First-principles data

| Crystal | Space group | Case | Theory | Remark | ω_max(Γ) [cm⁻¹] |
|---|---|---|---|---|---|
| hexagonal SrHgSn | P63mc | +2% uniaxial strain along [0001], other dimensions held | PBEsol | without LO-TO splitting | 134 |